Calculated properties

| crystal | symmetry | theory | electrons' onset of fast impact ionisation by G0W0 [eV] | theoretical band gap by G0W0, as the ionisation rates use it [eV] | holes' onset of fast impact ionisation by G0W0 [eV] | lifetime of electrons 15 eV above the conduction bottom by G0W0 [fs] |
|---|---|---|---|---|---|---|
| Cl | Cmce, #64 | G0W0 from r²SCAN | 12.8 | 6.79 | 12.6 | 3.01 |